Relaxed structures from a DFT study of Re on Si's site at the Frank partial of interstitial type in Si (Fd-3m)

They can include metastable forms and reference structures, such as a clean host or a free molecule. Learned potentials proposed many of the starting structures, and made any amorphous part.

The defect in the dipole's cell (ReSi623, charge +1), relaxed in r2SCAN:
624
Lattice="20.0514 -20.3168 -0.0005 20.2121 20.3168 -0.0013 0 0 15.3992" pbc="T T T"
Si 25.361 -12.395 0.018
Si 18.661 -9.752 0.019
Si 14.132 -9.157 0.008
Si 20.912 -9.003 0.037
Si 14.146 -6.765 0.045
Si 30.063 6.48 0.022
Si 25.58 6.779 0.042
Si 18.802 9.025 0.037
Si 25.592 9.174 0.004
Si 21.051 9.774 0.018
Si 14.334 12.403 0.016
Si 16.606 12.982 -0.002
Si 25.38 -10.051 0.053
Si 27.664 -9.524 0.094
Si 27.663 -7.141 0.104
Si 20.941 -6.649 0.075
Si 29.927 -6.568 0.106
Si 23.225 -5.96 0.091
Si 16.383 -5.892 0.067
Si 29.951 -4.173 0.122
Si 23.277 -3.578 0.129
Si 16.395 -3.512 0.115
Si 25.578 -2.871 0.147
Si 11.805 -2.81 0.121
Si 18.677 -2.733 0.123
Si 21.058 2.752 0.123
Si 23.341 3.531 0.114
Si 16.462 3.605 0.135
Si 23.344 5.911 0.065
Si 16.503 5.981 0.095
Si 9.781 6.558 0.127
Si 18.782 6.672 0.075
Si 12.046 7.139 0.113
Si 12.043 9.522 0.093
Si 14.326 10.058 0.054
Si 18.73 -0.362 0.186
Si 21.012 0.38 0.184
Si 27.981 2.826 0.154
Si 14.173 2.895 0.163
Si 9.759 4.16 0.174
Si 25.575 -0.441 0.26
Si 27.898 0.319 0.312
Si 14.182 0.474 0.276
Si 11.918 -0.294 0.427
Re 30.397 1.467 1.424
Si 8.289 -1.338 1.471
Si 6 -1.137 1.598
Si 32.955 1.295 1.596
Si 33.552 -0.96 1.679
Si 5.935 1.124 1.656
Si 3.821 1.954 1.74
Si 37.747 1.979 1.735
Si 22.064 18.351 1.733
Si 19.693 -19.143 1.753
Si 17.56 -15.995 1.841
Si 6.386 -4.77 1.84
Si 8.503 -3.633 1.84
Si 35.691 -1.846 1.764
Si 22.121 16.009 1.836
Si 19.915 19.165 1.754
Si 24.117 -16.064 1.87
Si 19.756 -15.2 1.857
Si 26.445 -13.255 1.941
Si 13.114 -13.15 1.886
Si 19.761 -12.867 1.9
Si 15.296 -12.204 1.898
Si 21.998 -12.138 1.919
Si 15.294 -9.852 1.931
Si 10.822 -9.571 1.896
Si 17.522 -9.004 1.948
Si 10.865 -7.188 1.89
Si 33.313 -4.726 1.883
Si 35.583 -4.175 1.866
Si 31.4 3.615 1.927
Si 6.362 4.736 1.897
Si 33.417 4.854 1.861
Si 28.859 7.189 1.899
Si 22.202 9.033 1.945
Si 28.908 9.582 1.891
Si 24.431 9.887 1.924
Si 17.703 12.162 1.916
Si 24.434 12.245 1.887
Si 19.936 12.891 1.897
Si 26.619 13.218 1.867
Si 13.249 13.263 1.94
Si 19.924 15.224 1.854
Si 28.745 -10.444 2.023
Si 22.027 -9.799 1.958
Si 24.306 -9.168 1.979
Si 31.002 -7.496 2.022
Si 24.339 -6.797 2.012
Si 17.536 -6.644 1.987
Si 26.627 -6.173 2.031
Si 12.988 -6.026 1.972
Si 19.8 -5.873 2.003
Si 12.976 -3.589 2.035
Si 19.834 -3.51 2.042
Si 15.239 -2.732 2.047
Si 24.501 2.752 2.045
Si 19.9 3.532 2.042
Si 26.766 3.608 2.044
Si 19.926 5.896 2.003
Si 26.734 6.043 1.973
Si 13.113 6.206 2.042
Si 22.189 6.671 1.985
Si 15.394 6.827 2.017
Si 8.698 7.493 2.037
Si 15.414 9.191 1.98
Si 17.687 9.825 1.958
Si 10.96 10.44 2.02
Si 26.696 -3.748 2.061
Si 29.002 -3.092 2.068
Si 22.127 -2.781 2.056
Si 22.166 -0.407 2.111
Si 17.585 0.425 2.118
Si 17.609 2.8 2.062
Si 10.796 3.154 2.133
Si 13.076 3.799 2.079
Si 15.315 -0.337 2.174
Si 24.448 0.357 2.166
Si 29.001 -0.585 2.275
Si 10.874 0.717 2.427
Si 8.816 -0.067 3.333
Si 31.019 0.308 3.368
Si 34.44 1.925 3.417
Si 5.02 -1.928 3.544
Si 32.459 -1.573 3.641
Si 2.862 -1.159 3.647
Si 36.647 1.196 3.603
Si 7.138 1.594 3.576
Si 20.723 -18.342 3.676
Si 36.794 -1.113 3.658
Si 2.814 1.154 3.662
Si 18.884 18.369 3.672
Si 20.83 -16 3.776
Si 23.048 -15.263 3.797
Si 16.485 -15.228 3.78
Si 16.442 -12.903 3.818
Si 23.083 -12.949 3.84
Si 18.655 -12.094 3.83
Si 11.967 -10.214 3.827
Si 9.713 -6.538 3.805
Si 5.178 -4.218 3.755
Si 9.729 -4.146 3.788
Si 32.253 -3.879 3.82
Si 7.445 3.877 3.819
Si 30.009 4.137 3.792
Si 34.54 4.209 3.785
Si 30.018 6.555 3.808
Si 32.139 7.738 3.81
Si 27.753 10.24 3.816
Si 21.051 12.115 3.823
Si 27.794 12.609 3.795
Si 23.264 12.92 3.808
Si 16.609 12.979 3.83
Si 23.221 15.243 3.765
Si 16.622 15.3 3.779
Si 18.842 16.025 3.77
Si 25.364 -12.392 3.867
Si 25.382 -10.047 3.902
Si 18.663 -9.752 3.869
Si 27.667 -9.519 3.942
Si 14.131 -9.152 3.858
Si 20.913 -9.004 3.887
Si 14.146 -6.761 3.895
Si 20.941 -6.652 3.923
Si 23.223 -5.964 3.94
Si 16.383 -5.89 3.916
Si 23.341 5.914 3.914
Si 16.503 5.981 3.944
Si 18.782 6.672 3.924
Si 25.576 6.787 3.893
Si 18.803 9.024 3.884
Si 25.59 9.179 3.852
Si 12.043 9.522 3.942
Si 21.051 9.773 3.865
Si 14.326 10.057 3.902
Si 14.337 12.401 3.863
Si 27.664 -7.133 3.955
Si 29.926 -6.551 3.958
Si 29.944 -4.146 3.989
Si 23.274 -3.588 3.973
Si 16.396 -3.511 3.964
Si 25.571 -2.887 3.994
Si 11.804 -2.809 3.97
Si 18.678 -2.733 3.97
Si 18.732 -0.361 4.032
Si 21.015 0.382 4.026
Si 21.057 2.754 3.969
Si 27.94 2.821 3.969
Si 14.173 2.894 4.013
Si 23.338 3.535 3.96
Si 16.462 3.605 3.984
Si 9.759 4.16 4.024
Si 9.781 6.557 3.977
Si 12.046 7.14 3.963
Si 25.613 -0.474 4.094
Si 14.18 0.474 4.126
Si 27.911 0.311 4.212
Si 11.915 -0.294 4.277
Si 8.287 -1.337 5.321
Si 5.998 -1.14 5.448
Si 31.445 1.429 5.432
Si 33.718 -1.088 5.532
Si 5.932 1.122 5.505
Si 33.722 1.181 5.461
Si 37.721 1.984 5.546
Si 19.673 -19.141 5.579
Si 35.823 -1.938 5.589
Si 3.82 1.954 5.587
Si 22.059 18.353 5.578
Si 19.906 19.165 5.594
Si 24.117 -16.065 5.719
Si 17.569 -15.994 5.697
Si 19.763 -15.204 5.71
Si 13.104 -13.177 5.73
Si 15.284 -12.211 5.745
Si 10.818 -9.564 5.749
Si 10.863 -7.184 5.742
Si 6.386 -4.769 5.689
Si 33.339 -4.732 5.747
Si 35.629 -4.239 5.72
Si 8.503 -3.632 5.69
Si 31.227 3.712 5.727
Si 6.362 4.736 5.747
Si 33.34 4.821 5.7
Si 28.858 7.202 5.746
Si 28.904 9.588 5.739
Si 24.435 12.246 5.736
Si 19.939 12.889 5.744
Si 26.619 13.22 5.716
Si 19.926 15.221 5.698
Si 22.122 16.01 5.683
Si 26.445 -13.255 5.791
Si 19.761 -12.871 5.75
Si 21.996 -12.144 5.769
Si 15.29 -9.857 5.78
Si 22.02 -9.808 5.809
Si 24.296 -9.182 5.83
Si 17.518 -9.006 5.797
Si 17.535 -6.646 5.836
Si 12.987 -6.023 5.823
Si 26.735 6.046 5.82
Si 22.188 6.671 5.835
Si 22.202 9.034 5.794
Si 15.415 9.19 5.829
Si 17.688 9.827 5.804
Si 24.431 9.888 5.775
Si 17.703 12.166 5.759
Si 13.256 13.258 5.788
Si 28.746 -10.442 5.872
Si 31.005 -7.491 5.871
Si 24.319 -6.818 5.863
Si 26.599 -6.204 5.885
Si 19.799 -5.874 5.851
Si 26.641 -3.797 5.918
Si 12.975 -3.588 5.885
Si 19.834 -3.51 5.889
Si 22.126 -2.782 5.901
Si 15.238 -2.731 5.896
Si 22.17 -0.406 5.947
Si 17.609 2.8 5.911
Si 24.495 2.75 5.889
Si 19.899 3.532 5.891
Si 26.752 3.612 5.879
Si 13.076 3.797 5.929
Si 19.926 5.896 5.852
Si 13.114 6.205 5.891
Si 15.395 6.826 5.866
Si 8.698 7.494 5.885
Si 10.96 10.444 5.869
Si 28.918 -3.156 5.959
Si 15.315 -0.337 6.021
Si 17.586 0.425 5.964
Si 24.451 0.353 5.989
Si 10.795 3.153 5.984
Si 28.848 -0.719 6.248
Si 10.87 0.715 6.279
Si 8.809 -0.067 7.187
Si 30.87 0.066 7.201
Si 5.017 -1.932 7.394
Si 7.125 1.592 7.431
Si 34.668 1.961 7.422
Si 20.708 -18.345 7.517
Si 32.544 -1.585 7.456
Si 2.858 -1.161 7.495
Si 36.824 -1.136 7.517
Si 2.802 1.153 7.505
Si 36.809 1.179 7.511
Si 18.91 18.357 7.53
Si 20.833 -16.004 7.628
Si 23.05 -15.268 7.649
Si 16.48 -15.214 7.623
Si 5.181 -4.223 7.607
Si 9.728 -4.143 7.64
Si 29.966 4.192 7.649
Si 34.526 4.25 7.618
Si 27.793 12.612 7.646
Si 23.222 15.241 7.615
Si 16.645 15.274 7.646
Si 18.859 16.014 7.624
Si 23.082 -12.954 7.691
Si 16.444 -12.894 7.666
Si 25.361 -12.397 7.717
Si 18.656 -12.092 7.679
Si 11.967 -10.218 7.674
Si 18.661 -9.751 7.719
Si 14.128 -9.153 7.707
Si 20.909 -9.006 7.736
Si 14.145 -6.762 7.744
Si 9.712 -6.534 7.657
Si 32.256 -3.874 7.664
Si 7.442 3.875 7.669
Si 30 6.576 7.672
Si 25.575 6.788 7.742
Si 32.134 7.736 7.655
Si 18.804 9.025 7.734
Si 25.589 9.18 7.704
Si 21.054 9.773 7.717
Si 27.751 10.245 7.668
Si 21.053 12.114 7.674
Si 14.34 12.397 7.714
Si 23.267 12.918 7.659
Si 16.617 12.96 7.687
Si 25.379 -10.053 7.752
Si 27.664 -9.526 7.794
Si 27.662 -7.144 7.806
Si 20.934 -6.655 7.773
Si 29.926 -6.564 7.812
Si 23.213 -5.97 7.79
Si 16.381 -5.892 7.765
Si 29.945 -4.169 7.848
Si 23.257 -3.594 7.826
Si 16.395 -3.512 7.813
Si 25.543 -2.888 7.849
Si 11.805 -2.809 7.821
Si 18.676 -2.734 7.818
Si 21.054 2.753 7.819
Si 27.911 2.827 7.814
Si 23.333 3.532 7.808
Si 16.465 3.604 7.835
Si 23.342 5.913 7.762
Si 16.505 5.98 7.795
Si 9.779 6.556 7.826
Si 18.784 6.673 7.774
Si 12.045 7.138 7.811
Si 12.043 9.52 7.79
Si 14.327 10.053 7.752
Si 18.733 -0.362 7.877
Si 21.014 0.381 7.868
Si 14.175 2.895 7.863
Si 9.757 4.158 7.873
Si 25.537 -0.465 7.958
Si 14.182 0.474 7.975
Si 11.916 -0.294 8.126
Si 27.792 0.304 8.084
Si 8.277 -1.34 9.174
Si 31.379 1.357 9.168
Si 5.987 -1.139 9.301
Si 33.664 1.158 9.308
Si 35.84 -1.943 9.447
Si 33.736 -1.104 9.383
Si 5.911 1.122 9.359
Si 3.791 1.949 9.446
Si 22.069 18.349 9.434
Si 19.73 -19.145 9.462
Si 17.568 -15.988 9.541
Si 6.386 -4.777 9.546
Si 8.501 -3.635 9.543
Si 37.8 1.987 9.452
Si 31.206 3.654 9.528
Si 33.317 4.797 9.545
Si 22.128 16.008 9.536
Si 19.92 19.161 9.455
Si 24.113 -16.071 9.572
Si 19.762 -15.201 9.557
Si 26.442 -13.259 9.641
Si 13.094 -13.195 9.573
Si 19.761 -12.87 9.6
Si 15.275 -12.22 9.592
Si 21.995 -12.145 9.619
Si 15.284 -9.864 9.628
Si 10.818 -9.564 9.597
Si 17.513 -9.011 9.647
Si 10.864 -7.186 9.591
Si 33.335 -4.738 9.589
Si 35.626 -4.244 9.566
Si 6.359 4.732 9.597
Si 28.844 7.223 9.602
Si 22.205 9.033 9.647
Si 28.898 9.599 9.598
Si 24.436 9.884 9.631
Si 17.708 12.155 9.616
Si 24.436 12.243 9.592
Si 19.942 12.885 9.597
Si 26.625 13.208 9.576
Si 13.256 13.253 9.637
Si 19.935 15.217 9.554
Si 28.744 -10.448 9.722
Si 22.018 -9.81 9.658
Si 24.292 -9.186 9.679
Si 31.007 -7.505 9.721
Si 24.314 -6.823 9.711
Si 17.529 -6.65 9.686
Si 26.593 -6.21 9.733
Si 12.987 -6.024 9.673
Si 19.792 -5.879 9.702
Si 12.976 -3.589 9.735
Si 19.824 -3.515 9.741
Si 15.24 -2.731 9.746
Si 24.483 2.748 9.742
Si 19.904 3.533 9.745
Si 26.742 3.607 9.73
Si 19.929 5.898 9.705
Si 26.732 6.045 9.671
Si 13.114 6.204 9.74
Si 22.195 6.67 9.688
Si 15.395 6.825 9.716
Si 8.695 7.489 9.736
Si 15.416 9.188 9.679
Si 17.69 9.82 9.657
Si 10.96 10.434 9.718
Si 26.629 -3.804 9.762
Si 28.906 -3.167 9.8
Si 22.111 -2.787 9.753
Si 22.136 -0.41 9.807
Si 17.591 0.425 9.814
Si 17.612 2.801 9.763
Si 10.795 3.153 9.833
Si 13.076 3.797 9.778
Si 15.319 -0.337 9.871
Si 24.398 0.351 9.852
Si 28.818 -0.732 10.066
Si 10.872 0.715 10.127
Si 8.811 -0.066 11.031
Si 30.846 0.063 11.007
Si 5.01 -1.929 11.251
Si 32.524 -1.588 11.288
Si 7.129 1.594 11.272
Si 34.621 1.948 11.265
Si 20.698 -18.347 11.417
Si 2.849 -1.161 11.359
Si 36.827 -1.136 11.375
Si 2.794 1.153 11.385
Si 36.773 1.177 11.359
Si 18.911 18.358 11.389
Si 20.826 -16.005 11.481
Si 23.045 -15.269 11.499
Si 16.477 -15.219 11.469
Si 23.079 -12.955 11.542
Si 16.44 -12.898 11.512
Si 18.652 -12.095 11.528
Si 11.967 -10.223 11.521
Si 9.715 -6.541 11.509
Si 5.177 -4.219 11.459
Si 9.73 -4.148 11.491
Si 32.251 -3.878 11.505
Si 7.443 3.876 11.518
Si 29.977 4.167 11.464
Si 34.525 4.24 11.454
Si 30.009 6.555 11.504
Si 32.134 7.731 11.498
Si 27.764 10.221 11.542
Si 21.051 12.114 11.528
Si 27.8 12.597 11.513
Si 23.264 12.921 11.511
Si 16.617 12.961 11.538
Si 23.22 15.243 11.471
Si 16.644 15.275 11.494
Si 18.857 16.015 11.473
Si 25.359 -12.399 11.567
Si 25.376 -10.056 11.602
Si 18.658 -9.754 11.568
Si 27.661 -9.529 11.643
Si 14.128 -9.155 11.557
Si 20.906 -9.009 11.586
Si 14.145 -6.764 11.594
Si 20.931 -6.658 11.623
Si 23.209 -5.974 11.639
Si 16.381 -5.892 11.616
Si 27.924 2.802 11.648
Si 23.348 5.912 11.62
Si 16.504 5.981 11.645
Si 18.783 6.673 11.626
Si 25.587 6.776 11.602
Si 18.803 9.026 11.589
Si 25.596 9.17 11.563
Si 12.043 9.518 11.641
Si 21.052 9.773 11.568
Si 14.327 10.052 11.601
Si 14.341 12.395 11.562
Si 27.658 -7.148 11.654
Si 29.923 -6.575 11.655
Si 29.942 -4.184 11.684
Si 23.252 -3.598 11.674
Si 16.395 -3.513 11.665
Si 25.535 -2.896 11.695
Si 11.805 -2.811 11.671
Si 18.676 -2.734 11.672
Si 18.728 -0.362 11.736
Si 21.008 0.381 11.732
Si 21.06 2.754 11.677
Si 14.174 2.895 11.713
Si 23.345 3.533 11.668
Si 16.463 3.605 11.685
Si 9.758 4.158 11.723
Si 9.779 6.555 11.676
Si 12.045 7.136 11.662
Si 25.521 -0.473 11.795
Si 14.184 0.474 11.824
Si 27.775 0.276 11.911
Si 11.918 -0.294 11.975
Si 8.287 -1.337 13.02
Si 31.324 1.33 12.989
Si 5.998 -1.138 13.149
Si 33.706 -1.097 13.223
Si 5.935 1.123 13.208
Si 33.613 1.168 13.164
Si 19.646 -19.141 13.341
Si 35.813 -1.935 13.295
Si 3.823 1.953 13.295
Si 37.684 1.978 13.346
Si 31.233 3.632 13.329
Si 22.048 18.355 13.297
Si 19.893 19.164 13.324
Si 24.116 -16.065 13.421
Si 17.555 -15.996 13.391
Si 19.752 -15.208 13.408
Si 13.095 -13.195 13.416
Si 19.754 -12.875 13.45
Si 15.276 -12.22 13.44
Si 10.823 -9.577 13.449
Si 10.866 -7.193 13.444
Si 6.386 -4.769 13.392
Si 33.337 -4.738 13.429
Si 35.624 -4.238 13.411
Si 8.503 -3.632 13.391
Si 6.361 4.735 13.447
Si 33.326 4.799 13.384
Si 24.434 12.245 13.439
Si 19.936 12.89 13.45
Si 26.618 13.22 13.421
Si 19.924 15.222 13.409
Si 22.118 16.012 13.389
Si 26.444 -13.256 13.491
Si 21.989 -12.149 13.469
Si 15.286 -9.864 13.478
Si 22.014 -9.814 13.508
Si 24.288 -9.191 13.529
Si 17.515 -9.01 13.497
Si 17.533 -6.649 13.537
Si 12.988 -6.027 13.523
Si 26.753 6.023 13.534
Si 22.19 6.67 13.537
Si 28.895 7.138 13.48
Si 22.202 9.032 13.497
Si 15.414 9.191 13.531
Si 28.923 9.548 13.473
Si 17.687 9.829 13.512
Si 24.431 9.886 13.477
Si 17.701 12.168 13.475
Si 13.256 13.254 13.484
Si 28.745 -10.445 13.572
Si 31.007 -7.502 13.569
Si 24.31 -6.829 13.56
Si 26.586 -6.219 13.582
Si 19.796 -5.876 13.553
Si 26.623 -3.817 13.604
Si 12.975 -3.591 13.586
Si 19.831 -3.513 13.593
Si 28.893 -3.195 13.626
Si 22.122 -2.784 13.607
Si 15.238 -2.732 13.597
Si 24.509 2.746 13.602
Si 17.609 2.8 13.613
Si 19.9 3.532 13.595
Si 26.787 3.584 13.579
Si 13.077 3.798 13.628
Si 19.927 5.896 13.554
Si 13.114 6.205 13.591
Si 15.395 6.827 13.567
Si 8.697 7.492 13.586
Si 10.961 10.437 13.568
Si 22.151 -0.409 13.666
Si 15.315 -0.337 13.723
Si 17.585 0.424 13.668
Si 24.425 0.355 13.708
Si 10.796 3.153 13.683
Si 28.858 -0.772 13.834
Si 10.876 0.715 13.976
Si 8.818 -0.068 14.882
Si 30.807 0.075 14.881
Si 5.02 -1.928 15.096
Si 32.475 -1.582 15.121
Si 7.14 1.594 15.126
Si 20.721 -18.343 15.238
Si 2.863 -1.159 15.201
Si 36.764 -1.125 15.242
Si 2.812 1.154 15.216
Si 34.389 1.921 15.223
Si 20.828 -16.001 15.329
Si 23.047 -15.265 15.348
Si 16.472 -15.228 15.319
Si 5.178 -4.218 15.307
Si 9.73 -4.146 15.339
Si 32.256 -3.875 15.341
Si 36.607 1.183 15.266
Si 34.515 4.225 15.299
Si 27.795 12.608 15.348
Si 23.22 15.243 15.317
Si 18.84 16.024 15.328
Si 18.864 18.369 15.254
Si 23.081 -12.951 15.391
Si 16.434 -12.903 15.362
Si 18.649 -12.095 15.378
Si 11.97 -10.227 15.375
Si 9.713 -6.539 15.355
Si 7.445 3.878 15.368
Si 30.109 3.99 15.356
Si 32.15 7.718 15.356
Si 27.754 10.237 15.371
Si 21.05 12.115 15.376
Si 23.264 12.921 15.358
Si 16.621 15.304 15.358
